TiRhNi4 (space group F-43m)
functional: r²SCAN+rVV10
formation energy: -0.27 eV per atom

YBiO3 (space group P-3m1), periodic 2/2 multilayer
functional: HSE06
mass density: 8.007 g/cm3
mean distance to the closest neighbouring atom: 2.323 angstrom
cell length a: 3.726 angstrom
c-axis lattice parameter: 11.93 angstrom
average distance from Y to its 7 nearest neighbors: 2.384 angstrom
average distance from Bi to its 7 nearest neighbors: 2.455 angstrom

Nd2MnReGe2 (space group P-4m2), periodic 1/1 multilayer
functional: PET-OMat-S (machine-learned potential)
formation energy: -0.42 eV per atom

ZnCdC2N4 (space group P-3m1), 3 + 3 superlattice
functional: HSE06
median of the energy distribution of optical transitions: 8.380 eV

K4Sn2Ge2As2SbP (space group Pm), periodic 2/2 multilayer
functional: r²SCAN
formation energy: -0.39 eV per atom

In3Ga3P4As2 (space group C222), periodic 2/2 multilayer
functional: HSE06
mean atomic volume: 23.8 Å³/atom

bismuth niobate (BiNbO4) (space group Cmc21)
functional: HSE06
computed electronic band gap: 3.71 eV
experiment: BiNbO4 (phase not stated): band gap = 2.6 eV

Po2Bi2S, sheet, parallel bilayer, Po-on-Po stacking
functional: r²SCAN+D4
ionization energy: 4.97 eV